Computed values

Crystal, Space group, Method, Result
Ba4Hf3O10, I4/mmm, r2SCAN meta-GGA, formation energy per atom -3.56 eV/atom
V-Al compound VAl₂, P6/mmm, TM, atomic volume 14.4 Å3/atom
Cs2SeSO5, P1, GGA-PBEsol, atomic volume 23.7 Å3/atom
W-Ti compound W₃Ti, Pm3̄n, DFT-LDA, mean density of states in a window of roughly ±0.2 eV centred on E_F 1.007 states/eV per atom